DFT results

Ti4TaRu (space group C2/m), (010) surface, 11.1 Å film by optB88-vdW -> E_vac − EF 3.96 eV
(101)-oriented tetragonal VIr surface, film 13.1 angstroms in thickness by LDA -> E_vac − EF 4.40 eV
Nb1 Te8 W3, isolated sheet by r²SCAN -> E_vac − EF 4.90 eV
(110)-oriented tetragonal Ag2 Al1 Y3 surface (space group P4/mmm, #123), film 7.5 angstroms in thickness by SOGGA -> E_vac − EF 3.39 eV
Hf1 In1 Pd2, (110)-oriented film, approximately 10 Å thick, with Al on the outermost In sites by HSE06 -> E_vac − EF 4.27 eV
(001)-oriented tetragonal In6 La1 Rh4 surface (space group I-42m, #121), film 14.9 angstroms in thickness by r²SCAN -> E_vac − EF 4.15 eV
(110)-oriented monoclinic Mo1 W5 surface (space group C2/m, #12), film 9.0 angstroms in thickness by HSE06 -> E_vac − EF 4.05 eV
Nb1 S6 Sn2, Sb incorporated on the Sn sublattice in a sheet, 1 out of 8 by r2SCAN+D3(BJ) -> E_vac − EF 6.09 eV
Ir3Pt (space group P4/mmm), (110) surface, 7.7 Å film by SG4 -> E_vac − EF 5.52 eV
(110)-oriented tetragonal Co1 Rh4 surface (space group I4/m, #87), film 12.5 angstroms in thickness by r2SCAN+rVV10 -> E_vac − EF 4.60 eV
AuIn2Sn2Sb (space group R-3m), (11-20) surface, 10.7 Å film by TM -> E_vac − EF 4.15 eV
(100)-oriented orthorhombic Ca2 Pt2 Sn1 surface (space group Immm, #71), film 6.7 angstroms in thickness by HSE06 -> E_vac − EF 3.44 eV
K2NiF4-type potassium tetrafluorocobaltate(II), (001) slab, film 6.5 angstroms in thickness by LDA -> E_vac − EF 2.74 eV
(111)-oriented cubic As1 Fe3 surface (space group Pm-3m, #221), film 4.1 angstroms in thickness by HSEsol (remark: doubtful) -> E_vac − EF 4.39 eV
(100)-oriented tetragonal Co1 Cu3 Ti4 surface (space group I4mm, #107), film 10.7 angstroms in thickness by r2SCAN+rVV10 -> E_vac − EF 4.36 eV
(100)-oriented monoclinic Cu1 Pd4 Sn1 surface (space group C2/m, #12), film 9.0 angstroms in thickness by r²SCAN -> E_vac − EF 4.83 eV